compound & space group & system & theory & wavenumber of the lowest-lying optical phonon at the Brillouin zone centre (negative if imaginary) [cm⁻¹] \\
\hline
dicalcium silicate & Fddd & - & PBE0+SOC & 116.7 \\
BaPt$_4$Cd & F$\bar{4}$3m & under biaxial strain of +2% in the (001) plane, other dimensions fixed & DFT (PBEsol) & 51.90 \\
bismuth oxyselenide & I4/mmm & uniaxially strained by +1% along [100] & r2SCAN meta-GGA & -25.17 \\
LaCu$_2$InO$_4$ & P$\bar{3}$m1 & ε$_{biax}$ = -1.5% in the (0001) plane & HISS+SOC & 33.77 \\
LiLaS$_2$ & I4$_1$/amd & - & PET-OMat-S (machine-learned potential) & -44.22 \\
Sc$_4$TiVPd$_6$ & C2/m & - & PET-OMat-S (machine-learned potential) & -38.71 \\
SrCaY2Au4Zn4 & C2/m & under biaxial strain of -2.4% in the (001) plane & MACE-MPA-0 (machine-learned potential) & 42.84 \\
Al$_5$N$_2$P$_3$ & Imm2 & keeping the Al$_5$N$_2$As$_3$ lattice & r2SCAN meta-GGA & 134.7 \\